Ag(Pd) in tetragonal Ti2PdIn (P4/mmm, No. 123) (1/8 substitution) was studied in SCAN+rVV10, where its density of states within about 0.4 eV of the Fermi energy equals 1.100 states/eV per atom.

Si(Al) (q = 0) in tetragonal NaAlSi (P4/nmm, No. 129) (24 atoms/cell) was studied in MS2, where its density of states within about 0.4 eV of the Fermi energy equals 0.113 states/eV per atom.

Ta2Nb5V5 (P2/m) was studied in r2SCAN meta-GGA, where its density of states within about 0.4 eV of the Fermi energy equals 1.457 states/eV per atom.

Within GFN1-xTB (tight binding), tetragonal Nb5Se4 (I4/m, No. 87) (remark: doubtful: the average over energy may be far from the value at the Fermi level itself, and can even change the other way) is found to have a density of states within about 0.4 eV of the Fermi energy of 1.455 states/eV per atom.